Computed values

SiC (silicon carbide) [P6₃mc, no. 186], 4H, (101̄0)[1̄21̄0] shear, all other stress components relaxed by r2SCAN -> minimum Si–C distance at maximum stress among atoms that are neighbors in the unstrained crystal 1.82 Å, d_max(Si–C) at peak stress over pairs that are neighbors at zero strain 1.99 Å
gaseous Si(allyl)(NMe2)3 by PBE0-D3(BJ) -> r_min(Si–C), centre to ligand 1.890 Å, upper end of the range of central Si to ligand C distances 3.761 Å, Si-L bond length (L bound through N) 1.723 Å, intrinsic atomic orbital charge on the central Si 1.42 e, Q_Bader of the central Si 3.08 e
gaseous SiMe3(CF3) by PBE0-D3(BJ) -> r_min(Si–C), centre to ligand 1.863 Å, upper end of the range of central Si to ligand C distances 1.939 Å, intrinsic atomic orbital charge on the central Si 1.14 e, Q_Bader of the central Si 2.83 e
gaseous SiCpF, name: (cyclopentadienyl)fluorosilicon by ωB97X-D3(BJ) -> minimum Si–C distance between central atom and ligand 2.154 Å, maximum Si–C distance (central atom to ligand) 2.810 Å, d(Si–F) 1.636 Å, angle between the Si–Cp centroid vector and the Si–F bond 124 °
gaseous SiMe2(OH)2⁺, doublet, cation of: dihydroxydimethylsilane by ωB97X-D3(BJ) -> minimum Si–C distance between central atom and ligand 1.834 Å, maximum Si–C distance (central atom to ligand) 2.183 Å, r(Si-O) (center to ligand) 1.598 Å, angle C-Si-C 99 °, min ∠C-Si-O 99 °, maximum C–Si–O valence angle 122 °
gaseous SiMe3Br⁻, doublet, in loosely held pieces, anion of: bromotrimethylsilane by ωB97X-D3(BJ) (remark: the ion is at best metastable) -> Si-C distance (min.) 1.876 Å, d(Si–Br) 4.027 Å
gaseous SiMe2(NC4H8)⁻, singlet, anion of: dimethyl(pyrrolidino)silicon by ωB97X-D3(BJ) -> minimum Si–C distance between central atom and ligand 1.943 Å, maximum Si–C distance (central atom to ligand) 1.956 Å, d(Si–N) 1.824 Å, angle C-Si-C 97 °, min ∠C-Si-N 99 °, maximum C–Si–N valence angle 101 °
gaseous SiMe(vinyl)⁺, doublet, cation of: methyl(vinyl)silicon by ωB97X-D3(BJ) -> minimum Si–C distance between central atom and ligand 1.803 Å, maximum Si–C distance (central atom to ligand) 1.838 Å, angle C-Si-C 121 °
gaseous SiCpMe⁻, doublet, rearranged, anion of: (cyclopentadienyl)(methyl)silicon by ωB97X-D3(BJ) -> Si-C distance (min.) 1.958 Å
gaseous SiMe2(NH2)⁻, singlet, anion of: amidodimethylsilicon by ωB97X-D3(BJ) -> minimum Si–C distance between central atom and ligand 1.943 Å, maximum Si–C distance (central atom to ligand) 1.956 Å, d(Si–N) 1.823 Å, angle C-Si-C 96 °, min ∠C-Si-N 98 °, maximum C–Si–N valence angle 101 °
Si (silicon) [Fd3̄m, no. 227], ordered C-for-Si substitution (1 per 8 Si sites), cell formula Si₇C, SG P4̄3m, charge 0, tensile axis [111], other σij = 0 by r2SCAN -> minimum Si–C distance at maximum stress among atoms that are neighbors in the unstrained crystal 2 Å, d_max(Si–C) at peak stress over pairs that are neighbors at zero strain 2.40 Å, d_min(Si–Si) at peak stress (neighbor pairs of the unstrained lattice) 2.34 Å, longest Si–Si bond length at peak stress (bonds as defined in the unstrained crystal) 2.51 Å
gaseous SiMe3(dmp)⁺, doublet, rearranged, cation of: (3-dimethylaminopropyl)trimethylsilane by ωB97X-D3(BJ) -> Si-C distance (min.) 1.853 Å, d(Si–N) 1.910 Å